Computed values

compound  space group  system  method  remark  surface energy [J/m2]  measured
scheelite-type zirconium germanate  -  (001) face, 10.5 Å film  rigid-ion Morse (force field)  -  1.44  -
Au (gold)  -  (001) face, 22.4 Å film  PET-MAD-S 1.6 (machine-learned potential)  -  1.08  Au (fcc, Fm-3m): mean surface energy = 1.4 J/m²
MgZnTe2  P3m1  (11-20) surface, 8.8 Å film  PET-OMat-S (machine-learned potential)  -  0.22  -
Al2In3P2As3  R3m  (11-20) face, 8.3 Å film  DFT-r2SCAN  -  0.70  -
SnAl2CdSb4  Cm  (010) face, 4.5 Å film  DFT-PBEsol  -  0.44  -
NiPd2RuGe2  P-4m2  (001) face, 6.5 Å film  DFT-PBEsol  doubtful: it includes the strain energy of another functional's geometry  1.37  -
Ni2MnSi  Fm-3m  (110) face, 6.0 Å film  PET-OMat-S (machine-learned potential)  -  1.52  -
TaSiC2  P3m1  (11-20) face, 4.8 Å film  DFT-PBE  -  1.89  -
CeSi (cerium monosilicide)  Pnma  (010) face, 3.8 Å film  DFT-PBEsol  -  1.26  -
NbP (niobium phosphide)  I4_1md  (110) face, 4.7 Å film  WC  doubtful: it includes the strain energy of another functional's geometry  2.30  -
VTaC2  P4/mmm  (110) face, 6.5 Å film  DFT-PBE  -  1.39  -
NiFeB2  Pmc2_1  (010) face, 3.9 Å film  DFT-PBEsol  -  2.89  -
Cu4Ni  R-3m  (10-11) face, 8.6 Å film  DFT-PBEsol  -  2.04  -
PdPtSi  I-4m2  (100) face, 6.0 Å film  PET-OMAD-S (machine-learned potential)  doubtful  1.55  -
WC-type niobium nitride  -  (11-20) face, 7.4 Å film  PET-MAD-S 1.6 (machine-learned potential)  -  3.31  -
In3NPAs  P3m1  (11-20) face, 6.1 Å film  DFT-PBE  -  0.45  -
K2HCl  R-3m  (11-20) face, 4.3 Å film  DFT-r2SCAN  doubtful: it includes the strain energy of another functional's geometry  0.25  -
Nb4N5  I4/m  (001) face, 6.4 Å film  DFT-PBE  -  1.22  -
CoNiAl2  P21  (100) surface, 13.7 Å film  PW91  doubtful: it includes the strain energy of another functional's geometry  1.74  -
RuS2 (ruthenium disulfide)  Pnnm  (001) face, 3.6 Å film  PET-OMAD-S (machine-learned potential)  -  1.21  -
Cr2NaS4  P2/m  (110) face, 6.0 Å film  PET-OMat-S (machine-learned potential)  -  0.40  -
In2AsSb  Pmn21  (100) surface, 6.8 Å film  DFT-PBE  -  0.41  -
Ge3C  P63mc  (11-20) surface, 3.7 Å film  DFT-PBE  -  0.32  -
Al2GaSrAs  P3m1  (11-20) face, 6.4 Å film  DFT (LDA)  doubtful: it includes the strain energy of another functional's geometry  0.82  -